Relaxed structures from a DFT study of interstitial H near the interface of SiO2 on 4H-SiC(1-100)

They can include metastable forms and reference structures, such as a clean host or a free molecule. Learned potentials proposed many of the starting structures, and made any amorphous part.

A periodic cell (C80H5O69Si112, charge -1), relaxed in r2SCAN:
266
Lattice="12.3112 0 0 0 10.0772 0 -0.1149 0.7693 25.09" pbc="T T T"
C 7.768 7.058 0.127
Si 7.63 5.167 0.178
Si 4.539 5.305 0.177
C 1.488 7.198 0.238
C 4.622 7.211 0.163
H 3.034 10.039 0.174
Si 1.479 5.31 0.314
Si 10.742 5.174 0.363
C 10.717 7.061 0.392
C 6.078 4.583 1.05
Si 6.105 2.697 1.135
Si 3.031 2.799 1.127
C 9.154 4.548 1.136
Si 3.068 7.773 1.127
Si 6.229 7.811 1.088
C 6.13 9.703 1.135
C 9.235 9.704 1.147
Si 9.181 2.705 1.227
Si 12.295 2.668 1.161
C 12.302 4.553 1.174
C 3.036 4.692 1.182
Si 9.14 7.797 1.221
Si 12.266 7.773 1.18
C 3.04 9.642 1.199
C 12.24 9.654 1.188
Si 1.499 0.205 2.037
Si 4.589 0.221 2.014
C 1.53 2.1 2.032
C 4.549 2.118 2.006
H 7.682 8.36 2.007
Si 7.669 0.134 2.072
Si 10.729 0.205 2.086
C 7.635 2.08 2.061
C 10.75 2.098 2.076
Si 6.101 5.218 2.878
Si 9.188 5.214 2.921
Si 12.283 5.212 2.949
Si 3.045 5.26 2.947
C 3.045 7.147 2.92
C 6.096 7.089 2.877
C 12.291 7.112 2.943
C 9.248 7.079 2.966
Si 7.664 7.766 3.723
Si 1.513 2.714 3.816
Si 4.567 2.716 3.798
Si 7.65 2.706 3.813
Si 10.746 2.711 3.835
C 1.511 4.604 3.844
C 4.576 4.597 3.81
C 7.643 4.594 3.801
C 10.736 4.589 3.823
Si 10.75 7.733 3.833
Si 1.511 7.756 3.818
Si 4.595 7.753 3.783
C 1.498 9.643 3.821
C 4.594 9.648 3.803
C 10.735 9.628 3.85
C 7.668 9.657 3.872
Si 3.048 0.189 4.694
Si 6.125 0.198 4.705
Si 9.2 0.193 4.731
Si 12.277 0.189 4.717
C 3.041 2.084 4.703
C 6.108 2.091 4.691
C 9.203 2.09 4.717
C 12.284 2.085 4.715
Si 1.503 5.234 5.614
Si 4.586 5.234 5.579
Si 7.656 5.246 5.572
Si 10.735 5.233 5.593
C 1.509 7.129 5.61
C 4.59 7.131 5.579
C 7.665 7.133 5.566
C 10.749 7.124 5.615
Si 3.04 2.711 6.469
Si 6.122 2.714 6.452
Si 9.205 2.716 6.484
Si 12.273 2.713 6.482
C 3.049 4.602 6.498
C 6.118 4.601 6.464
C 9.2 4.604 6.481
C 12.267 4.602 6.501
Si 3.056 7.748 6.481
Si 9.196 7.749 6.473
Si 12.277 7.749 6.501
Si 6.14 7.75 6.456
C 3.043 9.637 6.481
C 6.125 9.639 6.483
C 9.213 9.639 6.506
C 12.278 9.637 6.5
C 4.586 2.085 7.33
C 1.493 2.086 7.363
C 7.66 2.087 7.354
C 10.746 2.095 7.399
Si 1.503 10.268 7.372
Si 4.587 10.265 7.351
Si 7.668 10.269 7.365
Si 10.746 10.272 7.393
Si 6.12 5.233 8.227
C 6.141 7.125 8.241
Si 3.051 5.229 8.28
Si 9.204 5.237 8.256
Si 12.259 5.232 8.28
C 3.057 7.124 8.275
C 9.207 7.129 8.265
C 12.272 7.125 8.293
Si 1.484 2.703 9.127
Si 4.59 2.711 9.078
Si 7.66 2.714 9.117
C 7.652 4.601 9.099
Si 4.62 7.738 9.138
Si 7.672 7.754 9.146
C 4.592 9.622 9.125
C 7.677 9.64 9.146
Si 10.747 2.72 9.183
C 1.486 4.594 9.154
C 4.606 4.6 9.169
C 10.723 4.612 9.213
Si 1.51 7.749 9.155
Si 10.726 7.754 9.18
C 1.498 9.636 9.159
C 10.753 9.644 9.179
C 3.049 2.053 9.918
C 6.106 2.076 9.962
C 9.192 2.085 10.024
Si 3.057 10.232 10.008
Si 6.126 10.268 9.993
Si 9.212 10.279 10.045
C -0.019 2.104 10.113
Si -0.027 10.276 10.084
Si 7.645 5.24 10.843
Si 1.481 5.241 10.918
C 1.515 7.131 10.938
C 4.661 7.118 10.931
C 7.678 7.139 10.938
Si 4.645 5.225 10.978
Si 10.715 5.263 11.017
C 10.709 7.156 10.996
Si 3.033 2.704 11.612
Si 6.065 2.681 11.712
C 3.031 4.592 11.748
Si 9.205 2.691 11.794
C 9.118 4.567 11.777
Si 3.108 7.702 11.777
Si -0.034 7.768 11.812
Si 6.171 7.805 11.831
C 3.071 9.573 11.798
C 6.135 9.68 11.766
C 9.217 9.699 11.841
Si -0.02 2.759 11.927
C 6.204 4.554 11.86
C -0.049 4.654 11.931
Si 9.172 7.821 11.875
C -0.023 9.631 11.887
C 4.512 2.094 12.594
C 7.6 2.12 12.634
C 1.607 2.053 12.651
C 10.73 2.093 12.721
Si 1.564 10.226 12.69
Si 4.588 10.28 12.654
Si 7.645 10.332 12.676
Si 10.757 10.296 12.793
O 8.695 4.947 13.152
O 3.28 6.93 13.235
O 12.234 7.109 13.318
Si 7.151 4.452 13.521
Si 2.987 5.339 13.452
O 6.379 7.497 13.464
O 8.972 7.566 13.512
Si 0.078 5.51 13.613
H 10.662 2.486 13.745
O 7.305 2.839 13.89
O 2.117 2.526 13.955
Si 3.762 2.777 14.125
H 4.623 9.825 14.06
O 1.56 5.252 14.198
O 1.718 9.723 14.225
O 7.606 9.722 14.194
O 4 4.405 14.331
Si 7.652 8.091 14.337
O 10.818 9.834 14.37
O 11.379 5.09 14.802
O 6.647 5.125 14.867
O 4.195 2.076 15.491
O 2.79 7.74 15.74
Si 1.756 8.998 15.665
O 7.647 7.808 15.932
Si 11.184 9.408 15.894
O 0.232 8.515 15.961
O 11.025 3.089 16.446
Si 11.333 4.678 16.365
Si 6.107 5.162 16.385
O 5.073 6.41 16.457
O 9.953 8.666 16.601
O 11.515 0.609 16.809
Si 3.984 7.528 16.831
O 2.275 10.094 16.757
Si 4.193 2.839 16.919
O 5.485 3.782 16.959
O 2.955 3.866 17.09
O 0.446 4.929 17.137
O 10.118 5.445 17.084
O 4.621 9.029 17.09
Si 8.504 8.343 17.243
O 7.416 5.268 17.279
Si 11.702 2.033 17.47
O 0.944 2.422 17.705
Si 3.584 10.147 17.726
Si 1.533 3.929 17.838
O 4.166 1.573 17.937
Si 8.799 5.525 18.021
O 7.774 9.628 17.964
O 3.247 7.105 18.215
O 8.68 7.136 18.348
O 11.041 2.16 18.93
O 8.902 4.349 19.149
O 3.191 9.589 19.197
O 1.811 4.335 19.373
Si 8.032 10.19 19.503
Si 3.353 8.008 19.563
O 9.612 9.79 19.598
O 7.9 1.774 19.778
O 4.849 7.769 20.109
Si 8.566 3.236 20.321
O 11.732 8.164 20.311
Si 11.292 2.161 20.534
O 2.117 7.592 20.49
O 7.035 9.301 20.478
Si 10.699 9.367 20.722
Si 1.214 4.347 20.879
O 0.208 3.087 21.015
O 11.561 10.715 21.021
O 9.912 2.779 21.102
O 0.397 5.744 21.057
Si 0.629 7.351 21.074
Si 6.12 8.053 21.073
O 6.939 6.658 21.235
O 7.782 4.166 21.424
O 2.445 4.157 21.944
O 9.706 8.951 21.91
Si 7.815 5.634 22.163
O 9.262 6.406 22.315
O 5.459 8.323 22.51
O 0.613 7.923 22.569
Si 9.381 7.877 23.046
O 2.936 8.978 23.117
Si 2.748 4.525 23.498
Si 4.479 8.932 23.625
O 7.332 5.432 23.705
Si 1.408 8.807 23.653
O 0.77 10.322 23.68
O 4.984 10.499 23.698
O 4.097 5.435 23.753
O 7.964 8.196 23.808
O 7.652 0.924 23.858
O 10.504 0.907 23.852
O 1.458 5.438 23.9
H 10.69 5.522 24.043
O 10.621 8.146 24.053
Si 6.165 1.14 24.544
Si 11.981 1.054 24.561
Si 9.085 1.24 24.589
O 2.857 3.274 24.567
O 5.952 2.753 24.73
O -0.087 2.674 24.768
O 9.093 2.864 24.8

A periodic cell (C80H5O69Si112, net moment 1 μB), relaxed in r2SCAN:
266
Lattice="12.3112 0 0 0 10.0772 0 -0.1149 0.7693 25.09" pbc="T T T"
Si 7.6 5.199 0.208
Si 4.505 5.276 0.196
C 1.444 7.182 0.22
C 4.573 7.186 0.178
H 3.007 10.032 0.185
Si 1.447 5.291 0.306
C 10.688 7.034 0.35
Si 10.706 5.143 0.358
C 7.625 7.028 0.498
Si 2.995 2.786 1.125
C 9.122 4.546 1.15
C 6.047 4.566 1.057
Si 3.012 7.761 1.129
Si 6.069 2.688 1.151
Si 9.148 2.706 1.243
Si 12.261 2.654 1.164
C 12.268 4.541 1.175
C 2.999 4.678 1.192
Si 6.081 7.767 1.155
Si 9.161 7.763 1.185
Si 12.235 7.756 1.176
C 3.009 9.63 1.208
C 12.199 9.637 1.198
C 6.126 9.652 1.203
C 9.163 9.66 1.205
Si 1.464 0.195 2.05
Si 4.55 0.207 2.047
C 1.495 2.089 2.034
C 4.517 2.103 2.013
Si 7.632 0.193 2.119
Si 10.696 0.189 2.115
C 7.602 2.088 2.087
C 10.71 2.085 2.081
Si 6.073 5.219 2.894
Si 9.149 5.222 2.929
C 3.011 7.142 2.926
C 6.075 7.118 2.936
C 12.249 7.105 2.943
Si 12.25 5.204 2.954
Si 3.009 5.253 2.957
C 9.18 7.119 2.96
Si 1.479 2.71 3.824
Si 4.535 2.712 3.81
Si 7.619 2.712 3.846
Si 10.709 2.709 3.846
C 4.548 4.6 3.819
C 7.613 4.6 3.816
C 10.697 4.596 3.829
Si 7.628 7.736 3.834
Si 10.716 7.737 3.848
Si 1.474 7.75 3.832
Si 4.545 7.756 3.827
C 1.465 9.639 3.832
C 4.554 9.645 3.829
C 1.477 4.599 3.851
C 7.635 9.626 3.869
C 10.706 9.626 3.87
Si 3.009 0.189 4.717
Si 6.088 0.19 4.727
Si 12.248 0.189 4.737
C 3.008 2.084 4.712
C 6.078 2.084 4.705
C 9.169 2.084 4.731
C 12.249 2.086 4.722
Si 9.173 0.185 4.752
Si 1.473 5.229 5.627
Si 4.553 5.229 5.599
Si 7.628 5.23 5.601
Si 10.707 5.229 5.609
C 1.477 7.125 5.619
C 4.554 7.126 5.606
C 7.638 7.121 5.611
C 10.716 7.12 5.623
Si 3.009 2.709 6.486
Si 6.091 2.708 6.474
Si 9.179 2.709 6.506
Si 12.245 2.711 6.497
C 3.019 4.598 6.509
C 6.088 4.596 6.479
C 9.174 4.599 6.496
C 12.238 4.6 6.511
Si 3.02 7.745 6.506
Si 6.1 7.747 6.492
Si 9.178 7.747 6.508
Si 12.249 7.746 6.517
C 3.012 9.635 6.497
C 6.099 9.635 6.499
C 9.183 9.635 6.521
C 12.25 9.634 6.513
C 4.556 2.081 7.342
C 1.464 2.084 7.374
C 7.633 2.083 7.367
C 10.72 2.092 7.412
Si 1.474 10.267 7.393
Si 4.557 10.263 7.372
Si 7.641 10.266 7.389
Si 10.721 10.27 7.414
Si 6.094 5.227 8.249
Si 3.025 5.226 8.297
Si 9.182 5.232 8.277
Si 12.235 5.229 8.296
C 3.031 7.121 8.291
C 6.117 7.12 8.262
C 9.185 7.125 8.286
C 12.247 7.123 8.303
Si 1.459 2.702 9.144
Si 4.565 2.707 9.096
Si 7.637 2.71 9.136
C 7.629 4.598 9.111
C 4.569 9.619 9.14
Si 10.725 2.717 9.203
C 1.462 4.592 9.166
C 4.581 4.596 9.182
C 10.702 4.609 9.225
Si 1.486 7.747 9.172
Si 4.595 7.735 9.161
Si 7.65 7.751 9.17
Si 10.706 7.752 9.202
C 1.473 9.634 9.174
C 7.655 9.636 9.163
C 10.731 9.641 9.195
C 3.024 2.05 9.929
C 6.084 2.072 9.973
C 9.17 2.081 10.037
Si 3.033 10.23 10.026
Si 6.104 10.265 10.013
C -0.041 2.104 10.129
Si 9.192 10.276 10.067
Si 12.263 10.277 10.106
Si 1.462 5.24 10.933
Si 7.627 5.237 10.859
C 1.497 7.131 10.948
C 4.643 7.116 10.949
Si 4.626 5.222 10.997
Si 10.699 5.261 11.033
C 7.66 7.136 10.956
C 10.692 7.155 11.012
Si 3.013 2.702 11.626
Si 6.048 2.678 11.725
Si 9.189 2.686 11.809
C 3.012 4.591 11.759
C 9.104 4.562 11.784
Si 3.088 7.7 11.793
Si -0.048 7.772 11.825
C 3.053 9.571 11.81
C 6.118 9.675 11.781
C 6.188 4.551 11.873
C 12.246 4.656 11.945
Si 6.154 7.802 11.854
Si 9.157 7.819 11.896
C -0.038 9.633 11.905
C 9.202 9.696 11.861
Si -0.036 2.76 11.951
C 4.496 2.09 12.594
C 7.583 2.116 12.646
C 1.594 2.052 12.673
C 10.712 2.093 12.736
Si 1.552 10.224 12.713
Si 4.571 10.278 12.667
Si 7.628 10.327 12.696
Si 10.744 10.297 12.817
O 8.687 4.943 13.156
O 3.259 6.929 13.249
O 12.234 7.12 13.329
Si 7.145 4.448 13.534
Si 2.974 5.335 13.467
O 6.367 7.496 13.484
O 8.96 7.562 13.529
Si 0.068 5.522 13.627
H 10.639 2.485 13.761
O 7.29 2.836 13.899
O 2.116 2.524 13.973
Si 3.763 2.776 14.131
H 4.606 9.824 14.073
O 1.546 5.244 14.211
O 1.727 9.718 14.245
O 7.592 9.717 14.213
O 4.002 4.404 14.328
Si 7.642 8.087 14.361
O 10.823 9.843 14.395
O 11.359 5.133 14.812
O 6.67 5.129 14.882
O 4.24 2.067 15.476
Si 1.772 8.995 15.688
O 2.799 7.731 15.769
Si 11.195 9.4 15.915
O 7.653 7.804 15.957
O 0.247 8.517 15.977
O 11.085 3.067 16.355
Si 11.348 4.668 16.358
Si 6.132 5.166 16.399
O 5.106 6.42 16.441
O 9.977 8.623 16.602
Si 4.026 7.539 16.828
O 2.292 10.089 16.78
O 11.499 0.588 16.865
Si 4.22 2.839 16.9
O 5.504 3.788 16.966
O 2.967 3.856 17.012
O 0.461 4.915 17.131
O 10.133 5.381 17.125
O 4.653 9.049 17.057
O 7.435 5.261 17.302
Si 8.534 8.313 17.26
Si 11.726 2.047 17.435
O 0.972 2.407 17.687
Si 3.621 10.157 17.721
Si 1.569 3.915 17.796
O 4.184 1.588 17.93
O 7.843 9.601 18.013
Si 8.815 5.499 18.054
O 3.354 7.115 18.246
O 8.72 7.113 18.37
O 11.045 2.299 18.875
O 8.897 4.35 19.209
O 3.284 9.595 19.206
O 1.918 4.319 19.32
O 9.781 9.816 19.548
Si 8.179 10.169 19.528
Si 3.548 8.03 19.572
O 7.993 1.74 19.816
O 5.078 7.853 20.034
O 12.181 8.318 19.995
Si 8.623 3.209 20.362
Si 11.371 2.244 20.465
Si 11.048 9.405 20.477
O 2.431 7.566 20.621
O 7.251 9.281 20.573
Si 1.299 4.407 20.809
O 11.782 0.725 20.853
O 0.529 5.834 20.928
O 0.24 3.205 20.973
Si 0.859 7.421 20.959
O 9.987 2.757 21.122
Si 6.274 8.047 21.106
O 6.997 6.597 21.241
O 7.835 4.097 21.505
O 10.327 8.729 21.708
O 2.487 4.189 21.922
Si 7.883 5.596 22.169
O 9.371 6.303 22.258
O 0.652 7.958 22.465
O 5.476 8.301 22.502
Si 9.629 7.826 22.788
O 8.133 8.363 23.104
O 2.932 8.984 23.149
H 7.949 9.305 23.258
Si 2.739 4.524 23.485
Si 1.385 8.799 23.623
Si 4.477 8.891 23.613
O 7.391 5.51 23.725
O 0.735 10.309 23.683
O 4.985 10.455 23.735
O 4.084 5.433 23.769
O 7.637 0.816 23.896
O 10.454 0.854 23.892
O 1.438 5.424 23.893
H 10.648 5.469 24.047
O 10.645 8.107 24.028
Si 11.951 1.033 24.569
Si 6.141 1.087 24.598
Si 9.059 1.21 24.644
O 2.839 3.272 24.562
O 5.963 2.699 24.763
O 12.173 2.654 24.772
O 9.025 2.826 24.826

A periodic cell (C80H5O69Si112, net moment 1 μB), relaxed in r2SCAN:
266
Lattice="12.3112 0 0 0 10.0772 0 -0.1149 0.7693 25.09" pbc="T T T"
Si 7.57 5.2 0.169
Si 4.479 5.283 0.19
C 10.595 6.994 0.199
C 1.403 7.178 0.199
C 4.535 7.186 0.206
H 2.986 10.021 0.168
Si 10.671 5.094 0.27
Si 1.425 5.285 0.278
C 7.595 7.08 0.324
C 6.028 4.573 1.047
Si 6.042 2.691 1.132
Si 12.232 2.653 1.139
Si 2.972 2.786 1.105
C 9.094 4.549 1.12
C 12.232 4.547 1.138
Si 2.981 7.764 1.133
Si 12.195 7.785 1.129
Si 9.121 2.697 1.213
C 2.971 4.678 1.18
Si 6.061 7.761 1.157
Si 9.071 7.782 1.196
C 2.978 9.631 1.196
C 6.102 9.648 1.19
C 12.163 9.646 1.169
C 9.14 9.654 1.182
Si 1.436 0.2 2.031
Si 4.527 0.207 2.03
C 1.465 2.093 2.015
C 4.492 2.104 2
Si 7.601 0.195 2.099
Si 10.664 0.194 2.095
C 7.579 2.088 2.069
C 10.684 2.087 2.062
Si 6.05 5.217 2.88
Si 9.127 5.213 2.903
Si 12.216 5.203 2.919
Si 2.981 5.251 2.941
C 2.978 7.14 2.92
C 6.057 7.115 2.926
C 9.148 7.113 2.933
C 12.198 7.107 2.887
Si 1.452 2.71 3.806
Si 4.511 2.711 3.794
Si 7.598 2.709 3.829
Si 10.685 2.707 3.828
C 1.444 4.601 3.827
C 4.523 4.6 3.803
C 7.593 4.597 3.798
C 10.673 4.596 3.806
Si 7.594 7.74 3.828
Si 10.683 7.739 3.829
Si 1.44 7.752 3.807
Si 4.522 7.754 3.815
C 1.435 9.639 3.811
C 4.529 9.643 3.813
C 10.68 9.626 3.849
C 7.614 9.626 3.853
Si 2.984 0.188 4.701
Si 6.064 0.19 4.713
Si 9.15 0.186 4.739
Si 12.223 0.189 4.723
C 2.981 2.084 4.695
C 6.055 2.083 4.688
C 9.148 2.082 4.716
C 12.225 2.085 4.705
Si 1.448 5.227 5.607
Si 4.533 5.227 5.584
Si 7.611 5.225 5.586
Si 10.687 5.226 5.591
C 1.448 7.123 5.593
C 4.534 7.124 5.59
C 7.622 7.118 5.596
C 10.696 7.118 5.6
Si 2.987 2.706 6.471
Si 6.072 2.705 6.46
Si 9.161 2.706 6.494
Si 12.225 2.708 6.485
C 2.996 4.597 6.49
C 6.07 4.593 6.461
C 9.157 4.596 6.479
C 12.217 4.597 6.494
Si 2.997 7.743 6.488
Si 6.08 7.746 6.48
Si 9.162 7.745 6.496
Si 12.228 7.744 6.502
C 2.991 9.632 6.48
C 6.081 9.633 6.483
C 9.166 9.633 6.507
C 12.23 9.632 6.497
C 4.535 2.078 7.326
C 1.445 2.081 7.361
C 7.615 2.08 7.351
C 10.703 2.088 7.398
Si 1.455 10.264 7.382
Si 4.537 10.259 7.359
Si 7.624 10.263 7.377
Si 10.705 10.267 7.404
Si 6.08 5.223 8.235
C 6.103 7.116 8.246
Si 3.009 5.222 8.283
Si 9.169 5.227 8.265
Si 12.221 5.225 8.283
C 3.014 7.117 8.272
C 9.174 7.121 8.269
C 12.233 7.119 8.286
Si 1.445 2.697 9.136
Si 4.55 2.703 9.085
Si 7.624 2.705 9.124
C 7.616 4.594 9.095
Si 4.58 7.731 9.148
C 4.556 9.615 9.124
C 7.644 9.632 9.147
Si 10.714 2.712 9.194
C 1.448 4.588 9.152
C 4.566 4.593 9.165
C 10.69 4.604 9.21
Si 1.472 7.742 9.161
Si 7.638 7.747 9.156
Si 10.695 7.748 9.19
C 1.462 9.629 9.16
C 10.723 9.637 9.184
C 3.01 2.047 9.919
C 6.071 2.068 9.957
C 9.158 2.076 10.021
Si 3.022 10.226 10.018
Si 6.092 10.261 10
C 12.259 2.098 10.121
Si 9.183 10.271 10.056
Si 12.257 10.271 10.102
Si 7.618 5.232 10.845
Si 1.453 5.234 10.925
C 1.488 7.125 10.936
C 4.635 7.11 10.935
C 7.653 7.13 10.937
Si 4.617 5.216 10.986
Si 10.693 5.254 11.021
C 10.687 7.149 10.995
Si 3.004 2.695 11.623
Si 6.039 2.673 11.713
C 3.003 4.586 11.749
Si 9.182 2.679 11.796
C 9.097 4.555 11.766
Si 3.081 7.696 11.784
Si -0.055 7.765 11.818
Si 6.149 7.797 11.841
C 3.05 9.566 11.797
C 6.114 9.67 11.765
C 9.2 9.691 11.847
Si -0.041 2.75 11.949
C 6.182 4.546 11.858
C 12.239 4.647 11.935
Si 9.152 7.814 11.877
C -0.034 9.626 11.902
C 4.491 2.085 12.582
C 7.576 2.109 12.629
C 1.592 2.04 12.68
C 10.704 2.084 12.726
Si 1.562 10.207 12.732
Si 4.57 10.273 12.657
Si 7.625 10.321 12.681
Si 10.747 10.287 12.812
O 8.683 4.935 13.136
O 3.249 6.932 13.243
O 12.218 7.107 13.318
Si 7.143 4.442 13.523
Si 2.972 5.335 13.461
O 6.371 7.489 13.467
O 8.962 7.552 13.505
Si 0.061 5.51 13.622
H 10.627 2.477 13.751
O 7.285 2.829 13.881
O 2.121 2.523 13.971
Si 3.77 2.774 14.127
H 4.612 9.816 14.06
O 1.543 5.241 14.198
O 7.594 9.708 14.194
O 4.007 4.405 14.308
Si 7.649 8.077 14.348
O 1.793 9.684 14.254
O 10.858 9.828 14.381
O 11.362 5.106 14.807
O 6.681 5.128 14.868
O 4.276 2.07 15.461
Si 1.842 8.981 15.723
O 2.852 7.706 15.87
O 7.688 7.792 15.936
Si 11.244 9.373 15.9
O 0.307 8.513 15.971
O 11.09 3.054 16.371
Si 11.371 4.652 16.361
Si 6.179 5.166 16.402
O 5.173 6.43 16.449
O 10.044 8.546 16.552
O 2.352 10.087 16.805
O 11.508 0.569 16.85
Si 4.261 2.838 16.891
Si 4.116 7.547 16.907
O 2.998 3.846 16.981
O 5.539 3.792 16.956
O 0.498 4.896 17.105
O 10.186 5.387 17.145
O 4.725 9.073 17.06
Si 8.594 8.305 17.225
O 7.506 5.228 17.271
Si 11.75 2.022 17.431
O 1.001 2.385 17.645
Si 1.601 3.889 17.766
Si 3.687 10.157 17.754
O 4.231 1.601 17.928
O 7.976 9.643 17.924
Si 8.858 5.505 18.061
O 3.581 7.131 18.376
O 8.745 7.119 18.353
O 11.102 2.255 18.887
O 8.944 4.383 19.238
O 3.383 9.61 19.242
O 1.951 4.279 19.292
Si 8.249 10.181 19.466
O 9.853 9.791 19.557
O 8.082 1.756 19.714
Si 3.745 8.077 19.707
O 0.002 8.37 19.963
Si 8.66 3.189 20.336
O 5.215 7.991 20.281
O 7.278 9.346 20.441
Si 11.403 2.23 20.482
Si 11.119 9.381 20.474
O 2.532 7.606 20.675
Si 1.333 4.406 20.777
O 11.794 0.716 20.92
O 0.608 5.856 20.875
Si 0.954 7.443 20.937
O 0.265 3.214 20.971
O 10.02 2.759 21.121
O 6.943 6.464 21.199
Si 6.555 8.092 21.344
O 7.809 3.982 21.497
O 10.477 8.554 21.67
O 2.51 4.184 21.904
Si 7.845 5.495 22.12
O 9.362 6.17 22.183
Si 9.432 7.762 22.544
O 0.667 7.929 22.465
O 7.959 8.333 22.517
O 5.537 8.227 22.671
O 2.932 8.991 23.164
Si 2.738 4.521 23.462
Si 1.389 8.801 23.597
Si 4.477 8.889 23.634
O 7.395 5.461 23.709
O 0.709 10.297 23.672
O 4.928 10.473 23.747
O 4.072 5.433 23.77
O 7.595 0.829 23.89
O 10.435 0.85 23.866
O 1.429 5.415 23.872
H 10.623 5.394 23.97
O 10.183 8.171 24.013
H 7.468 8.248 24.386
Si 11.924 1.043 24.533
O 2.822 3.271 24.549
Si 6.119 1.091 24.57
Si 9.018 1.19 24.591
O 12.153 2.66 24.747
O 5.924 2.705 24.754
O 9.021 2.81 24.808
